Computed values

Formula, Symmetry, Case, Method, Result, measured
L12 MnNi3, Pm-3m, +1% uniaxial strain along [110], optB88-vdW, N(E) within ~0.2 eV of E_F 1.087 states/eV per atom; average electron speed at the Fermi level 2.459 10⁵ m/s; electron spin polarization in an energy window around E_F 4.11 %; highest spin moment of any atom 3.181 μ_B; strain energy per atom 0.781 meV atom⁻¹; uniaxial tensile stress (negative in compression) 2.228 GPa, "unstrained MnNi3 (Pm-3m): ordered moment = 3.18 μB (for Mn, ordered alloy, average Mn moment)"
Ba2SrPbTe2S2, No. 10, -, PET-MAD-S 1.6 (machine-learned potential), Debye temperature derived from elastic moduli 213.5 K, -